Computed values

compound, case, theory, remark, result
amorphous In-Ga-O with In:Ga = 1:1, "O atom (bonded to 2 In and 2 Ga at 1.89 to 2.29 Å) (the lower in coupling of 2 such), defect-free, melt-quenched sample 8", r²SCAN with semicore states, such values missed their lab check; a learned potential made the glass, ¹⁷O C_Q -2.44 MHz
amorphous GeSe2, "reaction Se-Se + CH3OH → Se-OCH3 + H-Se of one molecule with one Se-Se bond, at one 2.31 Å bond picked for a low product, with the attacked Se bonded to 1 Se and 1 Ge, and the leaving Se to 1 Se and 1 Ge at an angle of 108° to the bond", r²SCAN on r²SCAN+rVV10 geometries, not checked against measurements; a learned potential made the glass, reactant complex energy with respect to the isolated molecule and the empty glass -0.18 eV
2H-AlN, "Ru(Al) defect, defect charge -2, electron spin 3/2, point symmetry close to C_3v", r²SCAN on HSE06 geometries, -, total spin-up minus spin-down population of the Al atoms 0.23 electrons; total spin-up minus spin-down population of the N atoms 0.56 electrons; total spin-up minus spin-down population of the Ru atoms 2.21 electrons
Si0.5Ge0.5(100)-(2×1) with its dimer atoms each bearing one Cl, "etch step (*Si)GeCl3 + Cl(g) → *Si• + GeCl4(g) (Cl• breaking the last Ge-Si back bond, from the Ge side; once the site has reacted with 2 Cl2), site with one Ge atom initially bonded to three Cl (2.17, 2.18, 2.19 Å) and one Si (2.53 Å), 1.22 nm² surface cell", transition-state theory on HSE06-D3(BJ)//r²SCAN+rVV10 with a ωB97M-V cluster correction, r2SCAN+rVV10 missed its lab check on barriers; a lower path may exist; includes the strain of a crowded layer; one random arrangement of the alloy; semilocal DFT tends to lower or remove radicals' barriers; without the halogen atom's spin-orbit coupling, "log10 of the rate of passing over the activation barrier in s⁻¹ per available site, gas reactant at 1 Torr, 25 °C -2.0; log10 of the rate of passing over the activation barrier in s⁻¹ per available site, gas reactant at 1 Torr, 250 °C 0.7; log10 of the rate of passing over the activation barrier in s⁻¹ per available site, gas reactant at 1 Torr, 600 °C 2.2"